First-principles data

* reaction Ru(acac)2(CO)2* → Ru(acac)(CO)2* + acac* on Ru(0001) precovered with 5.7 NH per nm², 1.59 nm² cell, acac: acetylacetonate: rev-vdW-DF2 (remark: this method missed its lab check on clean surfaces' barriers; DFT didn't follow the whole path) activation energy from the adsorbed reactant 0.88 eV
* reaction Rh(C2H4)2(acac)* → Rh(C2H4)2* + acac* on Rh(211) precovered with 4.5 Si per nm², 1.78 nm² cell, acac: acetylacetonate: RPBE//rev-vdW-DF2 activation energy from the adsorbed reactant 0.16 eV, apparent activation barrier, referenced to the gas-phase reactant 0.25 eV
* reaction CH3OH* → CH3* + OH* on Mo(110) precovered with 1.1 PhMe per nm², cell cross-section 1.75 nm^2: optB88-vdW//rev-vdW-DF2 (remark: the same calculation in rev-vdW-DF2 missed its lab check on clean surfaces' barriers) activation energy from the adsorbed reactant 0.89 eV, activation barrier for the back reaction starting from separately adsorbed products 2.79 eV
* the reaction (CH3)3CNH2* → CH3C(CH2)(CH3)NH2* + H* on Ir(111) precovered with 6.8 Cl per nm², 1.03 nm² cell: RPBE//rev-vdW-DF2 (remark: the reactant is unbound in this method, so this means little) activation energy from the adsorbed reactant 0.85 eV